polar orthorhombic Hf<sub>0.5</sub>Zr<sub>0.5</sub>O<sub>2</sub> (space group 29) with cation-site La at 6.25% and compensating O vacancies on 1.56% of the O sublattice, σ = 0, Hf<sub>15</sub>Zr<sub>15</sub>La<sub>2</sub>O<sub>63</sub> SQS (one configuration), homogeneous P reversal through P4_2/nmc
functional: LDA
remark: the same calculation in r2SCAN+rVV10 missed its lab check; the tetragonal structure is distorted; real films switch at far lower fields
intrinsic coercive field for forward switching, from the steepest slope of the energy path: 18.2 MV/cm
intrinsic switching field from the maximum slope of the energy path, backward: 7.8 MV/cm

wurtzite-structure GaN with 50% of its cation sites occupied by Lu, zero pressure, single Ga<sub>24</sub>Lu<sub>24</sub>N<sub>48</sub> SQS realization, uniform (no nucleation or domain walls) switching through the layered hexagonal structure
functional: r2SCAN+rVV10
remark: this method missed its lab check; real films switch at far lower fields
intrinsic coercive field for forward switching, from the steepest slope of the energy path: 12.0 MV/cm
intrinsic switching field from the maximum slope of the energy path, backward: 12.1 MV/cm